Simulation summary

Ti5Mo4Fe (P4/mmm) by r²SCAN => density of states within about 0.2 eV of the Fermi level 1.302 states/eV per atom
Hf₃VN (Pm3̄m, no. 221) by r²SCAN => density 11.85 g/cm³, mean distance to the nearest neighbour 2.373 Å, lattice constant a 4.382 Å, mean distance from the V site to its 12 nearest neighbours 3.099 Å
Sr₂Ca₂Sb₂S (I4/mmm, no. 139) by PBEsol (remark: doubtful) => mean electronic relative permittivity 10.04, long-wavelength refractive index (mean over directions) 3.168
Bi₄SSeTe₄ (Cm, no. 8) by r²SCAN+D3(BJ) => lattice constant a 20.36 Å, lattice constant b 4.294 Å, lattice constant c 7.433 Å, density 7.503 g/cm³, mean distance to the nearest neighbour 2.972 Å, β of the conventional cell 97.06 °
Cd₂Ga₃AlIn₂ (C2/m, no. 12) by r²SCAN => formation energy 0.12 eV/atom
CuAgNi₂Al₂ (Amm2, no. 38) by PBEsol => formation energy -0.29 eV/atom
Cd₂Ta₃O₈ (C2/m, no. 12), using the Mg₂Ta₃O₈ cell parameters by HSE06 => calculated band gap 0.00 eV
Na2TlInBr4 (Imma) by PET-MAD-S 1.6 (machine-learned potential) => shear modulus (Hill average) 9.48 GPa, Young's modulus (Hill average) 24.64 GPa, highest zone-centre vibration of the computed cell 166.2 cm⁻¹, energy relative to the P2/m order with 46% unlike pairs 2.073 meV/atom, Poisson's ratio (Hill average) 0.300, longitudinal speed of sound in a polycrystal 2.708 km/s